First-principles data

## 1L-NbOCl₂ in the NbOI₂-type phase, in a form with the cell's two metals shifted opposite ways, on its own relaxed lattice
LDA results
remark: not checked against measurements
E − E_polar: 1.57 meV per 8-atom cell

## 1L-NbOBr₂ in the NbOI₂-type phase, at -4% biaxial strain, in a form with no polar shift, on the polar form's lattice
r2SCAN+rVV10 results
remark: not checked against measurements; it has no polar well
E − E_polar: 0.0 meV per 8-atom cell

## an NbOI2-type monolayer of NbOI2, at +2% biaxial strain, in a form with no polar shift, on the polar form's lattice
r2SCAN results
remark: not checked against measurements
E − E_polar: 189.75 meV per 8-atom cell